First-principles data

We ran r2SCAN+rVV10 on a free-standing (001) film of 12 cation layers cut from polar orthorhombic (Pca21) Hf0.5Zr0.5O2 (polar axis c, Hf and Zr in alternate planes, 1×2 cell, with 1 × (O²⁻ added on the positive face and O²⁻ taken off on the negative face) per 53 Å² cell) (remark: not checked against measurements) and found that its mean cation–anion bond length in cation layer 1 (numbered from the positively polarized face) is 2.039 angstrom, its mean cation–anion bond length in cation layer 2 (numbered from the positively polarized face) is 2.134 angstrom, its mean cation–anion bond length in cation layer 3 (numbered from the positively polarized face) is 2.148 angstrom, its mean cation–anion bond length in cation layer 4 (numbered from the positively polarized face) is 2.140 angstrom, its mean cation–anion bond length in cation layer 5 (numbered from the positively polarized face) is 2.140 angstrom and its mean cation–anion bond length in cation layer 6 (numbered from the positively polarized face) is 2.140 angstrom. We ran r2SCAN+rVV10 on an M-phase (P21/c) HfO$_2$ ($\bar{1}$01) film with 10 layers of metal ions and vacuum on both sides (unpassivated) (remark: not checked against measurements) and found that its bond length averaged over cation layer 1 as counted from each of the two surfaces is 2.064 angstrom, its bond length averaged over cation layer 2 as counted from each of the two surfaces is 2.122 angstrom, its bond length averaged over cation layer 3 as counted from each of the two surfaces is 2.130 angstrom, its bond length averaged over cation layer 4 as counted from each of the two surfaces is 2.126 angstrom and its bond length averaged over cation layer 5 as counted from each of the two surfaces is 2.126 angstrom. We ran r2SCAN+rVV10 on a freestanding (101)-oriented ZrO$_2$ thin film 8 cation layers thick, cut from the ferroelectric orthorhombic Pca2_1 phase (polar axis: c, cell: 1x2 (74 Å²), adsorbates: OH⁻ (positive face) and H⁺ (negative face), pairs per cell: 1) (remark: not checked against measurements) and found that its mean cation–anion bond length in cation layer 1 (numbered from the positively polarized face) is 2.079 angstrom, its mean cation–anion bond length in cation layer 2 (numbered from the positively polarized face) is 2.141 angstrom, its mean cation–anion bond length in cation layer 3 (numbered from the positively polarized face) is 2.146 angstrom, its mean cation–anion bond length in cation layer 4 (numbered from the positively polarized face) is 2.144 angstrom, its mean cation–anion bond length in cation layer 5 (numbered from the positively polarized face) is 2.144 angstrom and its mean cation–anion bond length in cation layer 6 (numbered from the positively polarized face) is 2.147 angstrom. When a (100) slab in vacuum with 12 cation layers cleaved from bulk rock-salt ZnO (space group Fm-3m) (unpassivated) is calculated with r2SCAN+rVV10 (remark: not checked against measurements), the bond length averaged over cation layer 1 as counted from each of the two surfaces is 2.125 angstrom, the bond length averaged over cation layer 2 as counted from each of the two surfaces is 2.132 angstrom, the bond length averaged over cation layer 3 as counted from each of the two surfaces is 2.129 angstrom, the bond length averaged over cation layer 4 as counted from each of the two surfaces is 2.130 angstrom, the bond length averaged over cation layer 5 as counted from each of the two surfaces is 2.130 angstrom and the bond length averaged over cation layer 6 as counted from each of the two surfaces is 2.130 angstrom. When a free-standing (10-10) film of 6 cation layers cut from wurtzite (P63mc) GaN (bare) is calculated with r2SCAN+rVV10 (remark: not checked against measurements), the bond length averaged over cation layer 1 as counted from each of the two surfaces is 1.902 angstrom, the bond length averaged over cation layer 2 as counted from each of the two surfaces is 1.950 angstrom and the bond length averaged over cation layer 3 as counted from each of the two surfaces is 1.948 angstrom. We ran r2SCAN+rVV10 on a free-standing (110) film of 8 cation layers cut from zinc blende (F-43m) AlN (indices based on a 4.4 × 4.4 × 4.4 Å unit cell, bare surfaces) (remark: not checked against measurements) and found that its bond length averaged over cation layer 1 as counted from each of the two surfaces is 1.801 angstrom, its bond length averaged over cation layer 2 as counted from each of the two surfaces is 1.885 angstrom, its bond length averaged over cation layer 3 as counted from each of the two surfaces is 1.894 angstrom and its bond length averaged over cation layer 4 as counted from each of the two surfaces is 1.889 angstrom.